First-principles data

## NiAg (R-3m)
MACE-MPA-0 (machine-learned potential) results
polycrystalline shear modulus in the Voigt-Reuss-Hill approximation: 48.37 GPa
Hill Young's modulus EH: 128.2 GPa
C11: 215.3 GPa
C12: 98.37 GPa
C13: 69.53 GPa
C33: 201.6 GPa